DFT results

glassy Te67Ge20Sb13
functional: r2SCAN with HSE06's shift
remark: a learned potential made the glass
optical constant n at 1550 nm: 5.012

glassy Ga2O3-SnO2 (molar ratio 42.9:57.1)
functional: r2SCAN+rVV10
remark: a learned potential made the glass
dens.: 5.918 g/cm³
Young modulus: 123 GPa
mean number of nearest neighbours around a cation: 5.14
mean bond distance: 1.975 angstrom
ΔE_form: -1.88 eV atom⁻¹

glassy HfO2-TiO2-SiO2-Al2O3 (molar ratio 46.9:25:24:4.2)
functional: r2SCAN with HSE06's shift
remark: a learned potential made the glass
calculated band gap energy by the Tauc method: 4.54 eV
optical constant n at 633 nm: 1.975

glassy Se52As48
functional: r2SCAN+rVV10
remark: a learned potential made the glass
dens.: 4.467 g/cm³
Young modulus: 15.9 GPa
average CN: 2.49
mean bond distance: 2.438 angstrom
ΔE_form: -0.0155 eV atom⁻¹

glassy Se52.9Ge25Te14.1Si8
functional: a learned potential
dens.: 4.105 g/cm³
atomic number density ρ_0: 30.84 atoms/nm³
mean coordination number (MCN): 2.672

glassy Ta2O5-TiO2-GeO2-SiO2 (molar ratio 29:36.1:23.2:11.6)
functional: r2SCAN meta-GGA
remark: a learned potential made the glass
static relative permittivity: 16.1

glassy HfO2-Al2O3-ZrO2-La2O3 (molar ratio 51.9:17.9:24.7:5.6)
functional: r2SCAN meta-GGA
remark: a learned potential made the glass
static relative permittivity: 17.6

glassy Se48Ge46In6
functional: r2SCAN with HSE06's shift
remark: a learned potential made the glass
optical constant n at 1550 nm: 3.850

glassy TiO2-ZrO2 (45 mol% ZrO2, balance TiO2)
functional: r2SCAN meta-GGA
remark: a learned potential made the glass
static relative permittivity: 25.4

glassy Al2O3-doped La2O3 (20 mol% Al2O3)
functional: r2SCAN+rVV10
remark: a learned potential made the glass
dens.: 5.857 g/cm³
Young modulus: 89.6 GPa
mean number of nearest neighbours around a cation: 6.12
mean bond distance: 2.380 angstrom
ΔE_form: -3.61 eV atom⁻¹

glassy Si0.81Ca0.19O1.45N0.24
functional: r2SCAN with HSE06's shift
remark: a learned potential made the glass
calculated band gap energy by the Tauc method: 5.78 eV
optical constant n at 633 nm: 1.607

glassy Si0.91Zr0.09O0.8N0.8
functional: r2SCAN+rVV10
remark: a learned potential made the glass
dens.: 2.949 g/cm³
Young modulus: 146 GPa
mean number of nearest neighbours around a cation: 4.14
mean bond distance: 1.751 angstrom
ΔE_form: -1.96 eV atom⁻¹

amorphous Ge26Si18Se37Te19
functional: r2SCAN with HSE06's shift
remark: a learned potential made the glass
optical constant n at 1550 nm: 3.018

glassy S76Sn11In7Te6
functional: r2SCAN with HSE06's shift
remark: a learned potential made the glass; this method failed a lab check: Tauc gap, between like materials
calculated band gap energy by the Tauc method: 1.18 eV

amorphous Ge27Ga19S54
functional: r2SCAN with HSE06's shift
remark: a learned potential made the glass; this method failed a lab check: Tauc gap, between like materials
calculated band gap energy by the Tauc method: 1.44 eV

glassy ZrO2-TiO2-Ta2O5 (molar ratio 58.8:38.1:3.1)
functional: r2SCAN meta-GGA
remark: a learned potential made the glass
static relative permittivity: 24.7